Simulation summary

| formula | space group | theory | remark | energy relative to the composition-weighted average of Zn₂GeO₄ and Mg₂GeO₄ in their R3̄ forms [meV per atom] |
|---|---|---|---|---|
| Mg5Zn7Ge6O24 | P1 | DFT-HSE06 | doubtful: it includes the strain energy of another functional's geometry | -2.557 |